formula & space group & system & functional & remark & result \\
\hline
OsTeS & Pmn2$_1$ & - & r2SCAN & without LO-TO splitting & ω$_{max}$(Γ) 365 1/cm \\
MgPb$_2$O$_5$ & Cmcm & - & a calculation of effective masses (r2SCAN on HSE06's structure, without spin-orbit coupling) & - & average hole effective mass 1.48 m₀; electron effective mass for density of states calculations 0.22 m₀; lightest principal electron mass 0.20 m₀; largest principal value of the conduction-band effective mass tensor 0.25 m₀; energy separation to the next conduction band at the CBM 2.19 eV; hole DOS mass 3.11 m₀ \\
CuBa$_2$O$_2$F & R$\bar{3}$m & - & r2SCAN & - & calculated E$_{gap}$ 2.54 eV \\
CsScI4 & I-4 & start: r²SCAN & GW (G0W0@r2SCAN) & - & calculated E$_{gap}$ 5.22 eV \\
Te$_3$S & P3$_1$21 & - & r2SCAN with spin-orbit coupling & - & E$_g$ (r2SCAN+SOC) 0.85 eV \\
LuSBr & Pmmn & - & r2SCAN, of the electrons alone, at long wavelengths & - & linear birefringence 0.266; index of refraction 2.106 \\
Cs$_3$PO$_4$ (cesium phosphate) & Imm2 & gap: HSE06, wavelength: 589, thickness: 500 & r2SCAN with independent particles and HSE06's gap & - & ε$_∞$ (IPA) 2.73 \\
Tl2SnF6 & P-3m1 & - & PBEsol & - & crystallographic density D$_x$ 7.04 g/cm^3 \\
YF$_3$ (yttrium fluoride) & Cmcm & - & r2SCAN, at 0 K, by one route & - & spontaneous polarization P$_s$ 0.0 μC/cm² \\
NiW$_2$Ti$_3$Si$_3$ & Amm2 & - & PBE & - & magnetic moment 0.00 μB per atom \\
AgLuS$_2$ & I4$_1$md & - & r2SCAN, of the electrons alone & - & linear birefringence 0.134; index of refraction 2.660 \\
GaNi$_2$Sc & Fm$\bar{3}$m & - & r2SCAN & - & photon-energy span of the hyperbolic band 0.00 eV; chroma C* 11; CIE 1976 lightness (L*) 76; redness (a*) -5; CIELAB yellow-blue coordinate b* 10; lowest principal plasma energy 5.38 eV \\